DFT results

DFT-r2SCAN predicts that MgZn5Se2Te4 [P3m1] has a V/N of 27.4 A^3/atom. DFT-PBEsol predicts that CoFe3Ni4 [P4/mmm] has an a-axis length of 2.452 Å, a unit-cell edge length c of 14.18 Å, a mass density of 8.986 g cm⁻³, a nearest-neighbor distance averaged over all atoms of 2.452 Å, a minimum first-shell coordination distance d_min of Fe of 2.452 Å and a longest Fe–X distance (X = first-shell neighbor) of 2.497 Å.